Calculated properties

SrMgO2 (R-3m) was studied in rigid-ion Morse (force field), where its bulk modulus equals 106 GPa. Within GGA-PBE, InAl₂P₃ (No. 25) (under biaxial strain of -2.4% in the (010) plane) is found to have a V/N of 22 Å3/atom. Within GGA-PBE, niobium phosphide (No. 109) (under biaxial strain of -1.5% in the (100) plane) is found to have an E_strained − E_unstrained of 7.007 meV/atom and an avg. in-plane stress (+ = tension) of -4.532 GPa. rock-salt barium selenide (under biaxial strain of +1.6% in the (001) plane) was studied in GGA-PBE, where its lowest Γ-point phonon frequency excluding acoustic modes (imaginary reported as negative) equals 87.05 1/cm.